When CdO in R3m is calculated with r²SCAN, the electron effective mass m_n* (density of states) is 0.050 m_e, the CB effective density of states at 300 K is 2.8e+17 cm^-3, the energy separation between the two lowest conduction bands is 3.07 eV, the hole eff. mass is 1.8 m_e, the hole DOS effective mass is 2.8 m_e and the effective density of states in the valence band at 300 K is 1.2e+20 cm^-3. We ran r²SCAN on CaZnO₂ in Pnma and found that its electron effective mass m_n* (density of states) is 0.37 m_e, its CB effective density of states at 300 K is 5.6e+18 cm^-3, its energy separation between the two lowest conduction bands is 1.17 eV, its hole eff. mass is 1.6 m_e, its hole DOS effective mass is 4.6 m_e and its effective density of states in the valence band at 300 K is 2.5e+20 cm^-3. When CoAsP in P2₁ is calculated with r²SCAN, the electron effective mass m_n* (density of states) is 2.8 m_e, the CB effective density of states at 300 K is 1.2e+20 cm^-3, the energy separation between the two lowest conduction bands is 0.00 eV, the hole eff. mass is 0.63 m_e, the hole DOS effective mass is 1.6 m_e and the effective density of states in the valence band at 300 K is 4.9e+19 cm^-3. We ran r²SCAN on LiAgCl₂ in I-42d and found that its electron effective mass m_n* (density of states) is 0.46 m_e, its CB effective density of states at 300 K is 7.8e+18 cm^-3, its energy separation between the two lowest conduction bands is 2.43 eV, its hole eff. mass is 4.5 m_e, its hole DOS effective mass is 5.2 m_e and its effective density of states in the valence band at 300 K is 3e+20 cm^-3. When La3MnInS7 in P63 is calculated with r²SCAN, the electron effective mass m_n* (density of states) is 8.1 m_e, the CB effective density of states at 300 K is 5.8e+20 cm^-3, the E(next same-spin CB) − E(lowest CB) is 0.00 eV, the hole eff. mass is 3.4 m_e, the hole DOS effective mass is 5.3 m_e and the effective density of states in the valence band at 300 K is 3e+20 cm^-3. We ran r²SCAN on Tl₄Pa₃NbO₁₂ in Im-3m and found that its electron effective mass m_n* (density of states) is 4.0 m_e, its CB effective density of states at 300 K is 2e+20 cm^-3, its energy separation between the two lowest conduction bands is 0.00 eV, its hole eff. mass is 0.72 m_e, its hole DOS effective mass is 1.6 m_e and its effective density of states in the valence band at 300 K is 4.9e+19 cm^-3. When LaScTcO₆ in C2 is calculated with r²SCAN, the electron effective mass m_n* (density of states) is 6.7 m_e, the CB effective density of states at 300 K is 4.3e+20 cm^-3, the E(next same-spin CB) − E(lowest CB) is 0.04 eV, the separation between the spin-up and spin-down conduction band minima is 0.38 eV, the hole eff. mass is 12 m_e and the hole DOS effective mass is 10 m_e. We ran r2SCAN+U+rVV10 on KFeCl4 in Pnna and found that its electron effective mass m_n* (density of states) is 32 m_e, its CB effective density of states at 300 K is 4.4e+21 cm^-3, its E(next same-spin CB) − E(lowest CB) is 0.00 eV, its hole eff. mass is 13 m_e, its hole DOS effective mass is 9.8 m_e and its effective density of states in the valence band at 300 K is 7.7e+20 cm^-3. When Rb₈H₃Cl₄F in R-3m is calculated with r2SCAN+rVV10, the electron effective mass m_n* (density of states) is 0.59 m_e, the CB effective density of states at 300 K is 1.1e+19 cm^-3, the energy separation between the two lowest conduction bands is 0.33 eV, the hole eff. mass is 20 m_e, the hole DOS effective mass is 15 m_e and the effective density of states in the valence band at 300 K is 1.5e+21 cm^-3. We ran r2SCAN+rVV10 on C34H22N6O14Zn4 in P-1 and found that its electron effective mass m_n* (density of states) is 8.8 m_e, its CB effective density of states at 300 K is 6.6e+20 cm^-3, its energy separation between the two lowest conduction bands is 0.41 eV, its hole eff. mass is 17 m_e, its hole DOS effective mass is 9.4 m_e and its effective density of states in the valence band at 300 K is 7.2e+20 cm^-3. When C22H28Cl6O2Sn2 in P-1 is calculated with r2SCAN+rVV10, the electron effective mass m_n* (density of states) is 3.5 m_e, the CB effective density of states at 300 K is 1.6e+20 cm^-3, the energy separation between the two lowest conduction bands is 0.03 eV, the hole eff. mass is 6.9 m_e, the hole DOS effective mass is 7.7 m_e and the effective density of states in the valence band at 300 K is 5.4e+20 cm^-3. When NaCuPO4 in P212121 is calculated with r²SCAN, the electron effective mass m_n* (density of states) is 20 m_e, the CB effective density of states at 300 K is 2.2e+21 cm^-3, the E(next same-spin CB) − E(lowest CB) is 0.00 eV, the hole eff. mass is 8.1 m_e, the hole DOS effective mass is 6.6 m_e and the effective density of states in the valence band at 300 K is 4.2e+20 cm^-3. When NaFeS2 in C2/m is calculated with r2SCAN+rVV10, the electron effective mass m_n* (density of states) is 8.7 m_e, the CB effective density of states at 300 K is 6.4e+20 cm^-3, the E(next same-spin CB) − E(lowest CB) is 0.04 eV, the hole eff. mass is 2.0 m_e, the hole DOS effective mass is 5.1 m_e and the effective density of states in the valence band at 300 K is 2.9e+20 cm^-3. We ran r²SCAN on Sr₃GaN₃ in P6₃/m and found that its electron effective mass m_n* (density of states) is 0.25 m_e, its CB effective density of states at 300 K is 3.1e+18 cm^-3, its energy separation between the two lowest conduction bands is 1.35 eV, its hole eff. mass is 1.9 m_e, its hole DOS effective mass is 5.4 m_e and its effective density of states in the valence band at 300 K is 3.1e+20 cm^-3. We ran r2SCAN+rVV10 on CsRb₃Au₆S₅ in P31m and found that its electron effective mass m_n* (density of states) is 0.97 m_e, its CB effective density of states at 300 K is 2.4e+19 cm^-3, its energy separation between the two lowest conduction bands is 0.52 eV, its hole eff. mass is 5.4 m_e, its hole DOS effective mass is 9.7 m_e and its effective density of states in the valence band at 300 K is 7.5e+20 cm^-3. When Cs₂LiCuCl₆ in I4/mmm is calculated with r2SCAN+rVV10, the electron effective mass m_n* (density of states) is 7.2 m_e, the CB effective density of states at 300 K is 4.9e+20 cm^-3, the hole eff. mass is 2.7 m_e, the hole DOS effective mass is 5.0 m_e, the effective density of states in the valence band at 300 K is 2.8e+20 cm^-3 and the energy separation between the two highest valence bands is 0.00 eV. We ran r2SCAN+rVV10 on BaSr₃Bi₂O in I4mm and found that its electron effective mass m_n* (density of states) is 0.29 m_e, its CB effective density of states at 300 K is 4e+18 cm^-3, its energy separation between the two lowest conduction bands is 0.61 eV, its hole eff. mass is 0.33 m_e, its hole DOS effective mass is 1.3 m_e and its effective density of states in the valence band at 300 K is 3.6e+19 cm^-3. We ran r²SCAN on CaYCuTeS2 in Cmcm and found that its electron effective mass m_n* (density of states) is 1.2 m_e, its CB effective density of states at 300 K is 3.3e+19 cm^-3, its energy separation between the two lowest conduction bands is 0.28 eV, its hole eff. mass is 0.51 m_e, its hole DOS effective mass is 1.1 m_e and its effective density of states in the valence band at 300 K is 3e+19 cm^-3. We ran r2SCAN+U on Sr₂CoIrO₆ in P-1 and found that its electron effective mass m_n* (density of states) is 4.0 m_e, its CB effective density of states at 300 K is 2e+20 cm^-3, its E(next same-spin CB) − E(lowest CB) is 0.00 eV, its hole eff. mass is 3.2 m_e, its hole DOS effective mass is 3.2 m_e and its effective density of states in the valence band at 300 K is 1.5e+20 cm^-3. When C₁₆H₁₈CdN₁₂O₂S₂ in P-1 is calculated with r2SCAN+rVV10, the electron effective mass m_n* (density of states) is 12 m_e, the CB effective density of states at 300 K is 1.1e+21 cm^-3, the energy separation between the two lowest conduction bands is 0.02 eV, the hole eff. mass is 28 m_e, the hole DOS effective mass is 13 m_e and the effective density of states in the valence band at 300 K is 1.2e+21 cm^-3. When PtF₄ in Fdd2 is calculated with r²SCAN, the electron effective mass m_n* (density of states) is 11 m_e, the CB effective density of states at 300 K is 9.6e+20 cm^-3, the energy separation between the two lowest conduction bands is 0.41 eV, the hole eff. mass is 12 m_e, the hole DOS effective mass is 16 m_e and the effective density of states in the valence band at 300 K is 1.5e+21 cm^-3. We ran r2SCAN+rVV10 on C₁₈H₁₄ClF₃O₂ in P2₁ and found that its electron effective mass m_n* (density of states) is 2.8 m_e, its CB effective density of states at 300 K is 1.2e+20 cm^-3, its energy separation between the two lowest conduction bands is 0.13 eV, its hole eff. mass is 13 m_e, its hole DOS effective mass is 7.1 m_e and its effective density of states in the valence band at 300 K is 4.8e+20 cm^-3. When InAlTe₃ in P2₁/c is calculated with r2SCAN+rVV10, the electron effective mass m_n* (density of states) is 0.55 m_e, the CB effective density of states at 300 K is 1e+19 cm^-3, the energy separation between the two lowest conduction bands is 0.53 eV, the hole eff. mass is 0.87 m_e, the hole DOS effective mass is 1.7 m_e and the effective density of states in the valence band at 300 K is 5.6e+19 cm^-3. We ran r²SCAN on SnOF₂ in P2₁ and found that its electron effective mass m_n* (density of states) is 0.36 m_e, its CB effective density of states at 300 K is 5.4e+18 cm^-3, its energy separation between the two lowest conduction bands is 2.98 eV, its hole eff. mass is 6.5 m_e, its hole DOS effective mass is 9.2 m_e and its effective density of states in the valence band at 300 K is 7e+20 cm^-3. We ran r2SCAN+rVV10 on Mo₃Se₄S₂ in P3m1 and found that its electron effective mass m_n* (density of states) is 1.4 m_e, its CB effective density of states at 300 K is 4.3e+19 cm^-3, its energy separation between the two lowest conduction bands is 0.91 eV, its hole eff. mass is 1.2 m_e, its hole DOS effective mass is 1.1 m_e and its effective density of states in the valence band at 300 K is 2.8e+19 cm^-3. When Sr₃B₂N₄ in Immm is calculated with r²SCAN, the electron effective mass m_n* (density of states) is 0.51 m_e, the CB effective density of states at 300 K is 9.2e+18 cm^-3, the energy separation between the two lowest conduction bands is 1.74 eV, the hole eff. mass is 1.1 m_e, the hole DOS effective mass is 2.0 m_e and the effective density of states in the valence band at 300 K is 7.3e+19 cm^-3. When Rb2NiF6 in Fm-3m is calculated with r2SCAN+U, the electron effective mass m_n* (density of states) is 8.6 m_e, the CB effective density of states at 300 K is 6.3e+20 cm^-3, the energy separation between the two lowest conduction bands is 0.11 eV, the hole eff. mass is 19 m_e, the hole DOS effective mass is 35 m_e and the effective density of states in the valence band at 300 K is 5.2e+21 cm^-3. We ran r2SCAN+rVV10 on Ba₄GeBr₄ in C2/m and found that its electron effective mass m_n* (density of states) is 0.60 m_e, its CB effective density of states at 300 K is 1.2e+19 cm^-3, its energy separation between the two lowest conduction bands is 0.87 eV, its hole eff. mass is 1.7 m_e, its hole DOS effective mass is 3.7 m_e and its effective density of states in the valence band at 300 K is 1.8e+20 cm^-3. When PbBiVO5 in P-1 is calculated with r²SCAN, the electron effective mass m_n* (density of states) is 9.9 m_e, the CB effective density of states at 300 K is 7.8e+20 cm^-3, the energy separation between the two lowest conduction bands is 0.07 eV, the hole eff. mass is 2.3 m_e, the hole DOS effective mass is 2.3 m_e and the effective density of states in the valence band at 300 K is 9e+19 cm^-3. We ran r2SCAN+rVV10 on ThNAt in P4/nmm and found that its electron effective mass m_n* (density of states) is 1.3 m_e, its CB effective density of states at 300 K is 3.5e+19 cm^-3, its energy separation between the two lowest conduction bands is 0.37 eV, its hole eff. mass is 0.75 m_e, its hole DOS effective mass is 1.5 m_e and its effective density of states in the valence band at 300 K is 4.5e+19 cm^-3. We ran r2SCAN+rVV10 on C6H15N3O9 in P21 and found that its electron effective mass m_n* (density of states) is 15 m_e, its CB effective density of states at 300 K is 1.5e+21 cm^-3, its energy separation between the two lowest conduction bands is 0.00 eV, its hole eff. mass is 3.1 m_e, its hole DOS effective mass is 6.0 m_e and its effective density of states in the valence band at 300 K is 3.7e+20 cm^-3. We ran r2SCAN+rVV10 on RbIrSe2 in P-3m1 and found that its electron effective mass m_n* (density of states) is 1.4 m_e, its CB effective density of states at 300 K is 4.1e+19 cm^-3, its energy separation between the two lowest conduction bands is 1.16 eV, its hole eff. mass is 0.97 m_e, its hole DOS effective mass is 4.3 m_e and its effective density of states in the valence band at 300 K is 2.2e+20 cm^-3.